Computed values

At the r2SCAN with semicore states level, an O atom (bonded to 2 Ga and 1 Zn at 1.81 to 2.04 Å) in In-Ga-Zn oxide (amorphous, 2:3:1 metal atomic ratio) (quenched, defect-free, sample ID 4) (remark: such values missed their lab check; a learned potential made the glass) shows a quadrupole coupling C_Q of ¹⁷O of 4.42 MHz.

According to r2SCAN with semicore states, an O atom (bonded to 4 In at 2.15 to 2.34 Å) in amorphous In2O3 (defect-free, quenched sample 5) (remark: such values missed their lab check; a learned potential made the glass) has a quadrupole coupling C_Q of ¹⁷O of -3.19 MHz.

According to r2SCAN meta-GGA, an O atom (bonded to 1 Ga and 3 Zn; 2.48 Å from the defect) at interstitial H (charge -1; as H on metal; nearest metals Zn at 1.5 Å, Zn at 2.0 Å, Zn at 2.7 Å, Zn at 2.8 Å and Zn at 3.0 Å) in amorphous Ga-Zn mixed oxide with a molar Ga-to-Zn ratio of 1:5 (remark: such values missed their lab check; a learned potential made the glass; usually not the lowest form at this charge) has a quadrupole coupling C_Q of ¹⁷O of 1.00 MHz and a field-gradient asymmetry η of 0.73.

At the r2SCAN meta-GGA level, an O atom (bonded to 3 In; 2.59 Å from the defect) at an O vacancy holding two H (charge 0; as two H on metals; the missing O was bonded to 3 In and 1 Zn; nearest metals In at 2.0 Å, Zn at 2.1 Å, In at 2.2 Å, In at 2.3 Å and Zn at 3.6 Å) in In-Ga-Zn oxide (amorphous, 2:1:2 metal atomic ratio) (remark: such values missed their lab check; a learned potential made the glass) shows a quadrupole coupling C_Q of ¹⁷O of 4.18 MHz and a field-gradient asymmetry η of 0.15.

At the r2SCAN with semicore states level, an O atom (bonded to 1 In and 2 Ga at 1.85 to 2.11 Å) (the higher in coupling of 2 such) in amorphous In-Ga mixed oxide with a molar In-to-Ga ratio of 1:2 (quenched, defect-free, sample ID 5) (remark: such values missed their lab check; a learned potential made the glass) shows a quadrupole coupling C_Q of ¹⁷O of 5.86 MHz.

At the HSE06 on r2SCAN geometries level, an O atom (bonded to 4 In; 3.69 Å from the defect) at two interstitial H from a split H2 (charge 0; as one H on metal and a hydroxyl; the metals nearest to either H are In at 1.8 Å, Zn at 2.3 Å, In at 2.6 Å, In at 2.8 Å and In at 3.2 Å) in amorphous In-Zn mixed oxide with a molar In-to-Zn ratio of 5:1 (remark: such values missed their lab check; a learned potential made the glass) shows a quadrupole coupling C_Q of ¹⁷O of 2.90 MHz.

According to r2SCAN with semicore states, an O atom (bonded to 1 In and 2 Ga at 1.81 to 2.17 Å) in In-Ga-Zn oxide (amorphous, 1:3:2 metal atomic ratio) (quenched, defect-free, sample ID 6) (remark: such values missed their lab check; a learned potential made the glass) has a quadrupole coupling C_Q of ¹⁷O of 4.85 MHz.

According to r2SCAN with semicore states, an O atom (bonded to 2 In and 2 Zn at 2.03 to 2.20 Å) in amorphous In-Zn oxide (In:Zn = 1:1) (defect-free, quenched sample 7) (remark: such values missed their lab check; a learned potential made the glass) has a quadrupole coupling C_Q of ¹⁷O of -2.68 MHz.

According to LAK on r2SCAN geometries, an O atom (bonded to 1 In and 3 Zn; 3.74 Å from the defect) at an O vacancy (charge 0; the missing O was bonded to 2 In and 2 Zn; nearest metals In at 1.7 Å, Zn at 1.9 Å, Zn at 2.1 Å, In at 2.9 Å and Zn at 3.2 Å) in amorphous In-Zn mixed oxide with a molar In-to-Zn ratio of 1:5 (remark: such values missed their lab check; a learned potential made the glass; it may ionize in a larger cell) has a quadrupole coupling C_Q of ¹⁷O of 2.55 MHz.

According to LAK on r2SCAN geometries, an O atom (bonded to 3 In at 2.07 to 2.17 Å) in amorphous In-Ga-Zn oxide (In:Ga:Zn = 10:1:1) (defect-free, quenched sample 7) (remark: such values missed their lab check; a learned potential made the glass) has a quadrupole coupling C_Q of ¹⁷O of 5.01 MHz.

At the r2SCAN meta-GGA level, an O atom (bonded to 4 In; 2.52 Å from the defect) at an O vacancy holding one H (charge -1; as H on metal; the missing O was bonded to 4 In; nearest metals In at 2.0 Å, In at 2.1 Å, In at 2.3 Å, In at 2.4 Å and In at 3.8 Å) in amorphous In-Ga mixed oxide with a molar In-to-Ga ratio of 1:1 (remark: such values missed their lab check; a learned potential made the glass; it may ionize in a larger cell; metals trap two of the electrons, and in HSE06 such forms are almost never as stable as charge +1) shows a quadrupole coupling C_Q of ¹⁷O of -3.21 MHz and a field-gradient asymmetry η of 0.41.

According to HSE06 on r2SCAN geometries, an O atom (bonded to 2 In and 2 Zn; 2.74 Å from the defect) at an O vacancy holding one H (charge -1; as H on metal; the missing O was bonded to 3 In and 1 Zn; nearest metals Zn at 2.1 Å, In at 2.3 Å, In at 2.5 Å, In at 2.5 Å and In at 2.8 Å) in low-density a-InGaZnO4 (ρ = 5.53 g/cm³) (remark: such values missed their lab check; a learned potential made the glass; it may ionize in a larger cell; metals trap two of the electrons, and in HSE06 such forms are almost never as stable as charge +1; the sign means little, as η is near 1) has a quadrupole coupling C_Q of ¹⁷O of 1.23 MHz.

According to HSE06 on r2SCAN geometries, an O atom (bonded to 2 In and 1 Ga; 3.22 Å from the defect) at an O vacancy with one H 2.6 Å away (charge -1; as H on metal; the missing O was bonded to 1 In and 2 Ga; the metals nearest to the vacant site are Ga at 1.4 Å, In at 1.9 Å, Ga at 2.1 Å, Zn at 3.1 Å and Ga at 3.4 Å) in In-Ga-Zn oxide (amorphous, 1:4:1 metal atomic ratio) (remark: such values missed their lab check; a learned potential made the glass; metals trap two of the electrons, and in HSE06 such forms are almost never as stable as charge +1) has a quadrupole coupling C_Q of ¹⁷O of 5.26 MHz.

At the HSE06 on r2SCAN geometries level, an O atom (bonded to 2 In, 1 Ga and 1 Zn; 2.77 Å from the defect) at an O vacancy (charge 0; the missing O was bonded to 2 In and 1 Zn; nearest metals Zn at 1.3 Å, In at 2.1 Å, In at 2.2 Å, Ga at 2.9 Å and Ga at 3.0 Å) in In-Ga-Zn oxide (amorphous, 2:1:3 metal atomic ratio) (remark: such values missed their lab check; a learned potential made the glass; the sign means little, as η is near 1) shows a quadrupole coupling C_Q of ¹⁷O of 3.46 MHz.

At the r2SCAN meta-GGA level, an O atom (bonded to 1 In and 2 Ga; 3.66 Å from the defect) at an O vacancy holding two H (charge +2; as one H on metal and a hydroxyl; the missing O was bonded to 3 In and 1 Ga; nearest metals In at 2.1 Å, Ga at 2.2 Å, In at 2.2 Å, In at 2.5 Å and In at 3.4 Å) in amorphous In-Ga oxide (In:Ga = 3:1) (remark: such values missed their lab check; a learned potential made the glass) shows a quadrupole coupling C_Q of ¹⁷O of 5.07 MHz and a field-gradient asymmetry η of 0.57.

According to HSE06 on r2SCAN geometries, an O atom (bonded to 1 In and 2 Ga; 3.01 Å from the defect) at an O vacancy holding one H (charge +1; as H on metal; the missing O was bonded to 4 Ga; nearest metals Ga at 1.9 Å, Ga at 2.1 Å, Ga at 2.5 Å, Ga at 2.7 Å and Ga at 3.0 Å) in amorphous In-Ga mixed oxide with a molar In-to-Ga ratio of 1:5 (remark: such values missed their lab check; a learned potential made the glass; the structure isn't a minimum in HSE06; includes a lasting rearrangement of the glass) has a quadrupole coupling C_Q of ¹⁷O of 5.45 MHz.